Compound  System  Functional  Remark  C–H bond length [Å]  Shortest C-C bond distance [Å]  C-C bond length (max) [Å]  C–Pt bond length [Å]  Length of the C-Pt bond to the substrate [Å]  Height h above the top non-H atom of the adsorbate-free slab [Å]
Pt(111) with a quarter monolayer of O adsorbed at fcc hollows in a (2×2) pattern  C atom (in C9H15Pt; bonded to H, 2 C and Pt, and to Pt of the surface) of the adsorbed product of the step Pt(MeCp)Me3 → C9H15Pt* + H* (Pt(MeCp)Me3 dissociates at a C-H bond of the ring's methyl), at a coverage of 0.94/nm²  r2SCAN+rVV10  the program warned about the relaxation's electronic state; the product may have lower forms  1.09  1.47  1.48  2.48  2.20  1.2